## CdO, 2D sheet, -2.4% in-plane biaxial strain
GGA-PBE results
mean distance to the nearest neighbour: 2.219 Å
height between the outermost atoms: 0.768 Å
shortest distance from Cd to its first shell of neighbours: 2.219 Å
longest distance from Cd to its first shell of neighbours: 2.219 Å

## GeSiO4 in I41md, +2.25% strain along the [001] axis, no transverse cell relaxation
GGA-PBEsol results
mean distance to the nearest neighbour: 1.810 Å
shortest distance from O to its first shell of neighbours: 1.788 Å
longest distance from O to its first shell of neighbours: 1.907 Å

## Pt2SnSe6 in P-3m1, at the lattice parameters of SnPt2S6
PBE+D3(BJ) results
mean distance to the nearest neighbour: 2.540 Å
mean distance from the Se site to its 3 nearest neighbours: 2.542 Å

## Ga2AgAu in Fm-3m, at the lattice parameters of AuScGa2
GGA-PBE results
mean distance to the nearest neighbour: 2.856 Å
mean distance from the Ag site to its 8 nearest neighbours: 2.856 Å

## TiCrCN in Cm, +3.6% biaxial strain parallel to (001), zero out-of-plane strain
GGA-PBEsol results
mean distance to the nearest neighbour: 2.105 Å
shortest distance from Cr to its first shell of neighbours: 2.077 Å
longest distance from Cr to its first shell of neighbours: 2.156 Å

## SnIn3Cu2Au2 in Pmm2, +1% biaxial strain parallel to (001), zero out-of-plane strain
GGA-PBE results
mean distance to the nearest neighbour: 2.755 Å
shortest distance from Cu to its first shell of neighbours: 2.583 Å
longest distance from Cu to its first shell of neighbours: 2.916 Å

## Sn3SiO8 in R-3, +1% biaxial strain parallel to (0001), zero out-of-plane strain
GGA-PBEsol results
mean distance to the nearest neighbour: 1.921 Å
shortest distance from Si to its first shell of neighbours: 1.846 Å
longest distance from Si to its first shell of neighbours: 1.846 Å

## Zr3Cl4F2, sheet, +1.5% uniaxial strain in its plane, at right angles to a shortest lattice vector
GGA-PBEsol results
mean distance to the nearest neighbour: 2.388 Å
height between the outermost atoms: 3.549 Å
shortest distance from Cl to its first shell of neighbours: 2.571 Å
longest distance from Cl to its first shell of neighbours: 2.592 Å
transverse strain in the plane: -0.294 %